1. AlN(10-10) with one OH on each surface Al atom and one H on each surface N atom, W atom (bonded to 6 F, and to O of the surface) of intact adsorbed WF6, coverage 1.08 per nm²: r2SCAN ΔSCF on r2SCAN+rVV10 geometries (remark: not checked against measurements; the surface is metastable, as it has a lower form; partly dissociated, with a bond stretched by over 18%; at best metastable, as a reacted form is lower; a bond of the surface opens; less sure for a transition metal in a compound) initial-state term of ΔE<sub>B</sub>(W 4f7/2) relative to W attached to 6 F in WF<sub>6</sub> gas -1.69 eV
2. additional Cl atom in a-W<sub>4</sub>N, mean over cells, without zero-point energy: PBEsol on rescaled r2SCAN geometries (remark: not checked against measurements; a most stable site has a host atom moved to another place, and a lower one may have been missed; an unconverged hop may be higher; for H in metallic glasses such barriers are mostly above the measured ones; a learned potential made the glass) E<sub>a</sub>,diff 3.13 eV